DFT results

- CsNa2H3 (space group Immm), Li substituting for Na, 1 in 18: PET-OMat-S (machine-learned potential) substitutional energy -0.15 eV
- (010)-oriented Fe$_{9}$Ge surface (space group C2/m), 7.9 Å film: r²SCAN net magnetization 2.45 μ_B/atom
- sodium nickel oxide (space group Pmmn): r²SCAN (remark: doubtful: a missing or small moment may come from starting with too little spin, or none) formation energy from the elements -1.34 eV/atom
- Ir$_{6}$Zn$_{3}$Al$_{2}$Ga (space group Cmmm): GGA-PBEsol computed E$_{g}$ 0.00 eV
- IrAu8 (space group I4/mmm), (110) surface, 12.2 Å film: HSE computed E$_{g}$ 0.00 eV
- orthorhombic BaH$_{4}$P$_{2}$O$_{8}$, neutral point defect v$_\text{H}$ (site 2 of 2), 60-atom cell, from the pure elements: GGA-PBEsol (remark: doubtful: the cell isn't fully relaxed) defect formation energy 3.21 eV
- NbTe4 (space group C2/c), In substituting for Nb, 1 in 6: SevenNet-0 (machine-learned potential) substitutional energy 1.20 eV
- In$_{2}$Sn$_{2}$O$_{7}$ (space group C2/m): r²SCAN formation energy from the elements -1.72 eV/atom
- ZnCd7SeTe7 (space group Pmm2): r²SCAN average bond length from Cd to its 4 closest atoms 2.818 Å
- ordered Cd$_{0.5}$Zn$_{0.5}$O (space group Cmmm), neutral point defect F$_\text{i}$, 32-atom cell: r²SCAN largest host-atom relaxation distance 1.541 Å
- Ge$_{13}$C (space group I$\bar{4}$m2): r²SCAN length of lattice vector a 3.904 Å, c-axis lattice parameter 38.78 Å
- GdSeO$_{3}$Cl (space group Pnma), point defect F$_\text{O}$ (2-fold site), 1 in 12: rMS-RPBEl (remark: doubtful: it includes the strain energy of another functional's geometry) substitutional energy -0.16 eV
- silver arsenate (space group R3c), point defect Au$_\text{Ag}$, 1 in 12: GGA-PBEsol (remark: doubtful: the result may have an error that comes from the set-up or the analysis) doped-site bond distance d$_{avg}$, averaged over the 4 nearest neighbours 2.469 Å
- Hf$_{6}$NbC$_{7}$ (space group R$\bar{3}$m), neutral point defect N$_\text{i}$, 42-atom cell: GGA-PBEsol DOS near E$_{F}$ (about ±0.4 eV) 0.235 states/eV per atom
- Ti$_{2}$MnIn (space group P4/mmm): r2SCAN-L DOS near E$_{F}$ (about ±0.2 eV) 0.460 states/eV per atom, ⟨v$_{F}$⟩ 2.437 10⁵ m/s
- Ti$_{6}$Bi$_{2}$N (space group P$\bar{3}$m1), neutral point defect Bi$_\text{i}$, 27-atom cell, from the pure elements: MACE-MPA-0 (machine-learned potential) defect formation energy 3.62 eV
- Ti$_{3}$Pd$_{5}$ (space group P4/mmm), point defect Cd$_\text{Ti}$ (next to 9 Pd and 5 Ti), 16.7% Cd: r²SCAN DOS near E$_{F}$ (about ±0.4 eV) 0.639 states/eV per atom
- CoGaGe (space group P4/nmm), (100) surface, 3.9 Å film: GGA-PBEsol surface energy γ 1.49 J/m^2
- Hf3Te2 (space group I4/mmm), Mn substituting for Hf (10-fold site), 1 in 15: r2SCAN+rVV10 length of lattice vector a 3.668 Å, c-axis lattice parameter 18.12 Å, doped-site bond distance d$_{avg}$, averaged over the 10 nearest neighbours 2.973 Å, volume change per atom -1.698 %
- LaCoGa$_{6}$ (space group P4/mmm), point defect In$_\text{Ga}$ (next to 2 Co and 3 Ga), 1 in 24: GGA-PBEsol substitutional energy 0.50 eV
- MnFe2Pt (space group I4/mmm), Cu substituting for Fe, 1 in 18: GGA-PBEsol (remark: not the ground state) DOS near E$_{F}$ (about ±0.4 eV) 1.128 states/eV per atom, spin polarization near the Fermi level -0.91 %, total spin magnetic moment of the cell 74.98 Bohr magnetons, maximum spin magnetic moment on a single atom 3.131 Bohr magnetons
- Mg2AgAlTe4 (space group I-42m), S substituting for Te, 1 in 20: HSE computed widest gap in the density of states around E$_{F}$ 2.651 eV, computed gap between the highest occupied and lowest unoccupied levels 2.651 eV
- HgZn3Te4 (space group Pmm2): vdW-DF3-opt1 V/N 29.8 Å3/atom
- (010)-oriented Ti$_{2}$HgBr$_{4}$ surface (space group C2/m), 8.6 Å film: GGA-PBEsol work function Φ 4.04 eV